[r²SCAN] CuRh₀.₂₆₇Al₀.₇₃₃O₂ [R-3m, rhombohedral], configurationally random alloy: average Al–O bond length = 1.91 Å, average Rh–O bond length = 2.04 Å